Simulation summary

Crystal  Space group  Method  Remark  Mean Fermi velocity ⟨v$_{F}$⟩ [10⁵ m/s]
SnAu  P63/mmc  DFT (PBEsol)  doubtful  7.874